Simulation summary

| Formula | Space group | Theory | Shortest Ir–X distance (X in the first shell) [Å] | Largest Ir–ligand distance in the first coordination shell [Å] |
|---|---|---|---|---|
| NaLiIr2O4 | P2/m | PBE | 2.083 | 2.107 |